formula; system; functional; remark; result
amorphous InGaZnO4 with a low mass density of 4.75 g cm⁻³; "O atom (bonded to 2 Ga and 1 Zn; 3.10 Å from the defect) at interstitial H (charge +1; as a hydroxyl; nearest metals Zn at 2.4 Å, Zn at 2.4 Å, Ga at 2.7 Å, In at 2.9 Å and Zn at 3.4 Å)"; HSE06 on r²SCAN geometries; "such values missed their lab check; a learned potential made the glass"; ¹⁷O QCC (C_Q) 5.39 MHz
amorphous In-Ga-Zn-O (In:Ga:Zn = 5:1:6); "O atom (bonded to 2 In and 2 Zn; 3.78 Å from the defect) at an O vacancy (charge 0; the missing O was bonded to 1 In and 3 Zn; nearest metals In at 1.5 Å, Zn at 1.5 Å, Zn at 2.4 Å, Zn at 2.9 Å and In at 3.5 Å)"; LAK on r²SCAN geometries; "such values missed their lab check; a learned potential made the glass; it may ionize in a larger cell"; ¹⁷O QCC (C_Q) -3.41 MHz
amorphous In-Ga-Zn-O (In:Ga:Zn = 3:1:2); "O atom (bonded to 1 In and 2 Zn; 3.93 Å from the defect) at an O vacancy holding two H (charge 0; as two H on metals; the missing O was bonded to 4 In; nearest metals In at 1.9 Å, In at 2.2 Å, In at 2.4 Å, In at 2.4 Å and Ga at 3.4 Å)"; LAK on r²SCAN geometries; "such values missed their lab check; a learned potential made the glass"; ¹⁷O QCC (C_Q) 3.92 MHz
amorphous In-Ga-Zn-O (In:Ga:Zn = 1:2:1); "O atom (bonded to 1 In and 3 Ga; to 1 In and 2 Ga without the defect; 2.52 Å from the defect) at an O vacancy holding two H (charge 0; as two H on metals; the missing O was bonded to 1 Ga and 3 Zn; nearest metals Zn at 1.7 Å, Zn at 1.9 Å, Zn at 1.9 Å, Ga at 2.4 Å and In at 3.5 Å)"; DFT-r2SCAN; "such values missed their lab check; a learned potential made the glass; includes a lasting rearrangement of the glass"; "¹⁷O QCC (C_Q) 3.50 MHz; η (EFG) 0.61"
amorphous In-Ga-Zn oxide (In:Ga:Zn = 4:2:3); "O atom (bonded to 2 In and 1 Ga; 3.27 Å from the defect) at an O vacancy holding two H (charge 0; as two H on metals; the missing O was bonded to 4 In; nearest metals In at 2.1 Å, In at 2.2 Å, In at 2.6 Å, In at 2.6 Å and In at 3.3 Å)"; DFT-r2SCAN; "such values missed their lab check; a learned potential made the glass"; "¹⁷O QCC (C_Q) 4.12 MHz; η (EFG) 0.41"
amorphous In-Ga-Zn-O (In:Ga:Zn = 10:1:1); O atom (bonded to 3 In and 1 Ga at 1.95 to 2.42 Å), defect-free, quenched sample 2; r²SCAN with semicore states; "such values missed their lab check; a learned potential made the glass"; ¹⁷O QCC (C_Q) -1.94 MHz
amorphous In-Ga-Zn-O (In:Ga:Zn = 1:3:2); "O atom (bonded to 1 Ga and 2 Zn; 3.02 Å from the defect) at interstitial H (charge +1; as a hydroxyl; nearest metals Ga at 2.3 Å, Zn at 2.7 Å, In at 2.7 Å, Ga at 2.9 Å and In at 2.9 Å)"; DFT-r2SCAN; "such values missed their lab check; a learned potential made the glass; the sign means little, as η is near 1"; "¹⁷O QCC (C_Q) -4.40 MHz; η (EFG) 0.98"
In2O3 in the amorphous state; "O atom (bonded to 3 In; 2.62 Å from the defect) at an O vacancy (charge +2; the missing O was bonded to 4 In; nearest metals In at 2.2 Å, In at 2.3 Å, In at 2.3 Å, In at 2.7 Å and In at 3.6 Å)"; LAK on r²SCAN geometries; "such values missed their lab check; a learned potential made the glass; includes a lasting rearrangement of the glass"; ¹⁷O QCC (C_Q) 1.88 MHz
amorphous In-Ga-Zn-O (In:Ga:Zn = 3:2:1); "O atom (bonded to 2 In, 1 Ga and 1 Zn; 2.54 Å from the defect) at an O vacancy (charge 0; the missing O was bonded to 3 In and 1 Ga; nearest metals In at 1.4 Å, Ga at 2.1 Å, In at 2.3 Å, In at 2.6 Å and Zn at 3.3 Å)"; DFT-r2SCAN; "such values missed their lab check; a learned potential made the glass; it may ionize in a larger cell"; "¹⁷O QCC (C_Q) 4.56 MHz; η (EFG) 0.38"
a-In-Ga-O (cation ratio In:Ga = 1:1); "O atom (bonded to 2 In and 1 Ga; to 3 In and 1 Ga without the defect; 2.07 Å from the defect) at an O vacancy (charge +2; the missing O was bonded to 4 In; nearest metals In at 2.1 Å, In at 2.2 Å, In at 2.5 Å, In at 2.7 Å and Ga at 3.7 Å)"; LAK on r²SCAN geometries; "such values missed their lab check; a learned potential made the glass"; ¹⁷O QCC (C_Q) 4.44 MHz
amorphous In-Ga-Zn-O (In:Ga:Zn = 2:1:1); "O atom (bonded to 3 In and 1 Ga; 3.57 Å from the defect) at interstitial H (charge +1; as a hydroxyl; nearest metals Ga at 2.4 Å, In at 2.7 Å, In at 2.8 Å, Ga at 2.9 Å and Zn at 3.0 Å)"; LAK on r²SCAN geometries; "such values missed their lab check; a learned potential made the glass"; ¹⁷O QCC (C_Q) 3.79 MHz
amorphous In-Ga oxide (In:Ga = 3:1); O atom (bonded to 3 In at 2.10 to 2.27 Å), defect-free, quenched sample 1; r²SCAN with semicore states; "such values missed their lab check; a learned potential made the glass"; ¹⁷O QCC (C_Q) 4.92 MHz